First-principles data

WOF₄* → WOF₃* + F* on W-precovered, Si-terminated tetragonal WSi₂(112) (18.5 W/nm²), slab area 1.24 × 10⁻¹⁴ cm² per cell by harmonic transition-state theory on r²SCAN+rVV10//rev-vdW-DF2 (remark: the same calculation in rev-vdW-DF2 missed its lab check on clean surfaces' barriers; an adsorbed state may be short-lived; it may split as it lands; the layer is metastable; only an estimate, as no saddle converged; may be too fast, as any rise to the separated fragments isn't counted) -> log10 of the forward rate constant in s⁻¹ (200 °C) 12.5, log10 of the forward rate constant in s⁻¹ (300 °C) 12.5, log10 of the forward rate constant in s⁻¹ (400 °C) 12.5
step Ti(CH₃)Cl₃* + SiCl₃* → Ti(CH₃)Cl₂* + SiCl₄* on the Si-terminated (021) facet of C49-TiSi₂ (axes a < c < b) by harmonic transition-state theory on r²SCAN+rVV10//rev-vdW-DF2 (remark: the same calculation in rev-vdW-DF2 missed its lab check on barriers; an adsorbed state has a lower form, perhaps behind a barrier; the path may rise further; only an estimate, as no saddle converged; further bonds break past the saddle) -> log10 of the forward rate constant in s⁻¹ (200 °C, per site at unit coverages) 9.4, log10 of the forward rate constant in s⁻¹ (300 °C, per site at unit coverages) 9.8, log10 of the forward rate constant in s⁻¹ (400 °C, per site at unit coverages) 10.1
reaction HCl* → Cl* + H* on Si-terminated IrSi(011) (axes b < a < c) precovered with 5.1 OH per nm², slab area 1.57 × 10⁻¹⁴ cm² per cell by harmonic transition-state theory on rev-vdW-DF2 (remark: this method missed its lab check on clean surfaces' barriers) -> log10 of the forward rate constant in s⁻¹ (200 °C) 11.6, log10 of the forward rate constant in s⁻¹ (300 °C) 11.7, log10 of the forward rate constant in s⁻¹ (400 °C) 11.8, log10 of the backward rate constant in s⁻¹ (300 °C, per site at unit coverages) 6.4
Al–(Me-amd) bond cleavage in Al(Me-amd)(CH₃)₂* on Al-terminated Ni₂Al₃(10-11), giving Al(CH₃)₂* + Me-amd*, Me-amd: N,N'-dimethylacetamidinate by harmonic transition-state theory on rev-vdW-DF2 (remark: this method missed its lab check on barriers) -> log10 of the forward rate constant in s⁻¹ (200 °C) 7.7, log10 of the forward rate constant in s⁻¹ (300 °C) 8.8, log10 of the forward rate constant in s⁻¹ (400 °C) 9.5, log10 of the backward rate constant in s⁻¹ (300 °C, per site at unit coverages) 6.8, log10 of the reaction probability per collision from the gas (300 °C) 0.0
the reaction IrCp(CO)2* → IrCp(CO)* + CO* on Ir(111) by harmonic transition-state theory on rev-vdW-DF2 (remark: this method missed its lab check on barriers; an adsorbate's ring lies on the surface, and has nearly left its metal) -> log10 of the forward rate constant in s⁻¹ (200 °C) 9.5, log10 of the forward rate constant in s⁻¹ (300 °C) 10.2, log10 of the forward rate constant in s⁻¹ (400 °C) 10.7
CH₂CC(ads) → CHCC(ads) + H(ads) on Al/Cu-terminated θ-CuAl₂(101) by harmonic transition-state theory on r²SCAN+rVV10//rev-vdW-DF2 (remark: the same calculation in rev-vdW-DF2 missed its lab check on barriers; the surface itself rearranges; the barrier may be far too high, as the path may not begin at the reactant's lowest pose) -> log10 of the forward rate constant in s⁻¹ (200 °C) 0.5, log10 of the forward rate constant in s⁻¹ (300 °C) 2.8, log10 of the forward rate constant in s⁻¹ (400 °C) 4.4, log10 of the backward rate constant in s⁻¹ (300 °C, per site at unit coverages) 3.3
HCHO* → CH₂* + O* on Ru(0001) precovered with 11.8 O/nm², slab area 1.02 × 10⁻¹⁴ cm² per cell by harmonic transition-state theory on optB88-vdW//rev-vdW-DF2 (remark: the same calculation in rev-vdW-DF2 missed its lab check on clean surfaces' barriers; the barrier may be too high, as the path starts above the reactants' lowest state; the layer rearranges into a higher form than its reference, and a lower one may exist) -> log10 of the forward rate constant in s⁻¹ (200 °C) -0.1, log10 of the forward rate constant in s⁻¹ (300 °C) 2.2, log10 of the forward rate constant in s⁻¹ (400 °C) 3.8, log10 of the backward rate constant in s⁻¹ (300 °C, per site at unit coverages) 2.0, log10 of the reaction probability per collision from the gas (300 °C, if the layer doesn't block it) -12.2
MoO₂F₂* → MoO₂F* + F* on Mo(110) precovered with 10.7 F/nm², slab area 1.12 × 10⁻¹⁴ cm² per cell by harmonic transition-state theory on rev-vdW-DF2 (remark: this method missed its lab check on clean surfaces' barriers; the layer rearranges into a higher form than its reference, and a lower one may exist; the layer has a lower arrangement that the search missed; the saddle has no imaginary mode on a rigid slab; an earlier saddle may be higher; may be too fast, as any rise to the separated fragments isn't counted) -> log10 of the forward rate constant in s⁻¹ (200 °C) 11.2, log10 of the forward rate constant in s⁻¹ (300 °C) 11.4, log10 of the forward rate constant in s⁻¹ (400 °C) 11.5